Calculated properties

LAK + Landauer transport gives the hcp Re (21-31) twin boundary (remark: the same calculation in r2SCAN missed its lab check) a specific resistance (resistance × area) of 1.77 fΩ m², an average reflection probability R of 64.9 % and a Landauer conductance per unit area of 0.3666 ×10¹⁵ S/m².